According to r2SCAN, Rb3Ac2AuS4 in R-3m has a theoretical bandgap of 2.87 eV. According to r2SCAN, Ti18S19 in Cm has a theoretical bandgap of 0.00 eV. At the r2SCAN level, Sc13Ge16 in Cmcm shows a theoretical bandgap of 0.00 eV. According to HSE06, Cr$_{2}$AgF$_{7}$ in Pnma, orthorhombic has a theoretical bandgap of 4.23 eV. At the HSE06 level, Mg$_{3}$TeSe$_{2}$ in Cmcm, orthorhombic shows a theoretical bandgap of 1.98 eV. According to HSE06, B$_{2}$SO$_{6}$ in P2$_{1}$/c, monoclinic has a theoretical bandgap of 8.52 eV. At the PBEsol level, LiTi4S8 in F-43m shows a theoretical bandgap of 0.00 eV. At the HSE06 level, ZrNa$_{2}$TeO$_{6}$ in R3, rhombohedral shows a theoretical bandgap of 4.73 eV. At the PBEsol level, K$_{3}$Pt$_{3}$Si$_{2}$Bi in P$\bar{6}$2m, hexagonal shows a theoretical bandgap of 0.00 eV. According to HSEsol, Ba2CaZrH2O4 in P4/mbm has a theoretical bandgap of 4.07 eV. According to r2SCAN, ZrIn$_{7}$Lu$_{27}$N$_{35}$ in R3, rhombohedral has a theoretical bandgap of 0.00 eV. At the HSE06 level, Sc$_{8}$Gd$_{7}$BaHO$_{15}$ in Cm, monoclinic shows a theoretical bandgap of 0.77 eV. According to HSEsol, Ga$_{14}$ZnGeN$_{16}$ in P$\bar{4}$m2, tetragonal has a theoretical bandgap of 1.81 eV. According to HSE06, Ni$_{4}$Hf$_{3}$Sb$_{4}$ in I$\bar{4}$2m, tetragonal has a theoretical bandgap of 0.85 eV. At the HSE06 level, Nb$_{2}$AgO$_{6}$ in P2$_{1}$/c, monoclinic shows a theoretical bandgap of 2.03 eV. According to r²SCANh, Pb2Y15In15O48 in P1 has a theoretical bandgap of 2.83 eV.